Simulation summary

1. monoclinic InBiO4(111) surface (space group P2/c), O-terminated, with O beneath: DFT-r2SCAN surface energy γ 0.87 J m-2